According to HSE, CaSn2Se3 in P-3m1 has a formation energy per atom of -0.96 eV/atom.
According to r²SCAN, hexagonal LaIrZn in P-6m2 (+0.8% uniaxial strain along [1-100]) has a density of states N(E) averaged over approximately EF ± 0.2 eV of 0.452 states/eV per atom, a Fermi-surface average of vF of 4.398 10⁵ m/s, a strain energy Es of 0.024 meV atom⁻¹ and a σ (uniaxial, tension positive) of -0.052 GPa.
According to HSE, cubic RhPtGe in F-43m has a V/N of 15.7 Å3/atom.
According to GGA-PBEsol, Ti2PtSi2 in P4/mbm has a bulk modulus K of 183 GPa.